{"compound": "AuCa2Co3", "space_group": "R-3m, rhombohedral", "system": "(10-10) biaxial strain, ε = -2%", "method": "PBEsol", "net magnetic moment μ [μ_B/atom]": 0.58}
{"compound": "HfNb3", "space_group": "P4/mmm", "method": "PBEsol", "theoretical energy gap [eV]": 0.00}
{"compound": "Ge4TaV", "space_group": "C2/m, monoclinic", "method": "r2SCAN+SOC", "average volume per atom [Å^3/atom]": 15.3}
{"compound": "KNbSe3", "space_group": "R-3", "method": "r²SCAN", "theoretical density [g cm⁻³]": 4.192, "average nearest-neighbour interatomic distance [Å]": 2.664, "length of lattice vector a [Å]": 6.940, "cell length c [Å]": 21.02, "⟨d⟩ from the Se site to its 2 NNs [Å]": 2.593}